Calculated properties

At the the study of doping limits (r2SCAN+rVV10, against HSE06's band edges) level, zincblende CdS shows a p-type doping limit above the VBM of -0.08 eV and an n-type doping limit below the conduction band minimum of -0.87 eV.
According to the study of doping limits (r2SCAN, against HSE06's band edges), ilmenite-type ZnGeO3 has a p-type doping limit above the VBM of 1.81 eV.
At the the study of doping limits (r2SCAN+rVV10, against HSE06's band edges) level, Ba3P14 (P21/c) shows a p-type doping limit above the VBM of 0.05 eV.
At the the study of doping limits (r2SCAN, against HSE06's band edges) level, KScSe2 (R-3m) shows a p-type doping limit above the VBM of -0.51 eV and an n-type doping limit below the conduction band minimum of -0.81 eV.
At the the study of doping limits (r2SCAN+rVV10, against HSE06's band edges) level, LaNdTe3 (Pnma) shows a p-type doping limit above the VBM of -0.46 eV, an n-type doping limit below the conduction band minimum of -1.35 eV and a lesser of the p-type doping limit above E_V and the n-type doping limit below E_C of -1.35 eV.
At the the study of doping limits (r2SCAN+rVV10, against HSE06's band edges) level, CuHg2BS4 (I-42m) shows a p-type doping limit above the VBM of 0.46 eV and an n-type doping limit below the conduction band minimum of 0.60 eV.
At the the study of doping limits (r2SCAN, against HSE06's band edges) level, SnTa2O6 (Pnma) shows a p-type doping limit above the VBM of 1.07 eV.
According to the study of doping limits (r2SCAN, against HSE06's band edges), Sr5Ge2N6 (C2/c) has a p-type doping limit above the VBM of 0.93 eV.
At the the study of doping limits (r2SCAN, against HSE06's band edges) level, NaDyW2O8 (I-4) shows a p-type doping limit above the VBM of 2.28 eV.
According to the study of doping limits (r2SCAN+rVV10, against HSE06's band edges), In2GeTe (I-42d) has a p-type doping limit above the VBM of 0.15 eV and an n-type doping limit below the conduction band minimum of -0.40 eV.
According to the study of doping limits (r2SCAN+rVV10, against HSE06's band edges), Li2SrI4 (Cmmm) has a p-type doping limit above the VBM of 0.98 eV.
At the the study of doping limits (r2SCAN, against HSE06's band edges) level, zinc-blende CdTe (F-43m) shows a p-type doping limit above the VBM of -0.24 eV and an n-type doping limit below the conduction band minimum of -0.434 eV.